Calculated properties

LuSI in R-3m by PET-OMat-S+D3(BJ) (machine-learned potential) → volume 29 Å³ per atom